Calculated properties

SiO2/Si3N4, Si atom (bonded to 4 N at 1.65 to 1.80 Å; 2.8 Å from the defect's centre; 3.4 Å into the amorphous Si3N4 from the interface) at interstitial O (charge -2; 3.2 Å into the amorphous Si3N4 from the interface) in a stack | PBEsol ΔSCF on HSE06 geometries (remark: atoms' shifts narrowly missed their lab check; one small model of the interface; not converged with the cell's size; the frozen core made Si's shifts 12% too large in test molecules) | core-level Si 2p binding-energy shift (relative to the mean line inside the amorphous Si3N4 without the defect) -1.31 eV | initial-state part of the Si 2p shift (relative to the mean line inside the amorphous Si3N4 without the defect) -1.31 eV | final-state (screening) part of the Si 2p shift (relative to the mean line inside the amorphous Si3N4 without the defect) 0.00 eV
SiO2 on (001) silicon (model 3), Si atom (bonded to 4 Si at 2.39 to 2.56 Å; 1.9 Å from the defect's centre; 3.5 Å into the Si from the interface) at a Si vacancy with added H (charge +1; 3.1 Å into the Si from the interface) in a stack | HSE06 ΔSCF (remark: atoms' shifts narrowly missed their lab check; one small model of the interface; atoms move off their sites; the frozen core made Si's shifts 12% too large in test molecules) | core-level Si 2p binding-energy shift (relative to the same atom without the defect) 0.63 eV
Al0.25Ga0.75N with Si3N4 films on its polar faces, Si atom (bonded to 3 N at 1.64 to 1.69 Å; 2.1 Å from the defect's centre; 1.8 Å into the amorphous Si3N4 from the interface at the metal face (0001) of Al0.25Ga0.75N) at an N vacancy (charge +3; 1.2 Å into the amorphous Si3N4 from the interface at the metal face (0001) of Al0.25Ga0.75N) in a stack | r2SCAN ΔSCF on HSE06 geometries (remark: atoms' shifts narrowly missed their lab check; one small model of the interface; a final state kept from drawing electrons into an empty level; the frozen core made Si's shifts 12% too large in test molecules) | core-level Si 2p binding-energy shift (relative to the same atom without the defect) 1.88 eV
SiO2 on the polar faces of 4H-SiC, Si atom (bonded to 4 O at 1.56 to 1.81 Å; 3.0 Å from the defect's centre; 4.8 Å into the amorphous SiO2 from the interface at the C face (000-1) of 4H-SiC) at an O vacancy (charge +2; 2.5 Å into the amorphous SiO2 from the interface at the C face (000-1) of 4H-SiC) in a stack | HSE06 ΔSCF (remark: atoms' shifts narrowly missed their lab check; one small model of the interface; atoms move off their sites; the frozen core made Si's shifts 12% too large in test molecules; includes this model's interface dipole; not converged with the cell's size) | core-level Si 2p binding-energy shift (relative to the mean line inside the 4H-SiC without the defect) 4.67 eV
a-HfO2 on a-SiO2, Si atom (bonded to 4 O at 1.61 to 1.66 Å; bonded to the added O; 0.9 Å into the amorphous SiO2 from the interface) at interstitial O (charge -2; 0.3 Å into the amorphous SiO2 from the interface) in a stack | HSE06 ΔSCF (remark: atoms' shifts narrowly missed their lab check; one small model of the interface; includes a wider rearrangement of the stack; atoms move off their sites; the frozen core made Si's shifts 12% too large in test molecules) | core-level Si 2p binding-energy shift (relative to the same atom without the defect) -0.46 eV
SiO2 film on the GaN(1-100) substrate, Si atom (bonded to 4 O at 1.57 to 1.82 Å; 2.7 Å from the defect's centre; 5.3 Å into the amorphous SiO2 from the interface) at an O vacancy (charge +2; 4.3 Å into the amorphous SiO2 from the interface) in a stack | HSE06 ΔSCF (remark: atoms' shifts narrowly missed their lab check; one small model of the interface; the frozen core made Si's shifts 12% too large in test molecules; not converged with the cell's size) | core-level Si 2p binding-energy shift (relative to the same atom without the defect) 2.35 eV
4H-silicon carbide, Pt interstitial defect, 4H polytype, charge -2, atom: Si with 2 C at 1.83 to 1.87 Å, 1 Pt at 2.15 Å and 3 Si at 2.42 to 2.59 Å, 2.1 Å from the defect | PBEsol ΔSCF on r2SCAN geometries (remark: such values missed their lab check; the frozen core may make Si's shifts 10 to 20% too large) | core-level Si 2p binding-energy shift (relative to the same site in the perfect crystal) -2.14 eV | core-level Si 2p binding-energy shift (relative to the mean over Si's sites in the perfect crystal) -2.16 eV
model 2 of an amorphous SiO2 film on amorphous InGaZnO4, Si atom (bonded to 4 O at 1.57 to 1.78 Å; 1.9 Å from the defect's centre; 5.1 Å into the amorphous SiO2 from the interface) at an O vacancy (charge +2; 5.7 Å into the amorphous SiO2 from the interface) in a stack | PBEsol ΔSCF on HSE06 geometries (remark: atoms' shifts narrowly missed their lab check; one small model of the interface; atoms move off their sites; the frozen core made Si's shifts 12% too large in test molecules) | core-level Si 2p binding-energy shift (relative to the mean line inside the amorphous SiO2 without the defect) 2.12 eV | initial-state part of the Si 2p shift (relative to the mean line inside the amorphous SiO2 without the defect) 2.23 eV | final-state (screening) part of the Si 2p shift (relative to the mean line inside the amorphous SiO2 without the defect) -0.11 eV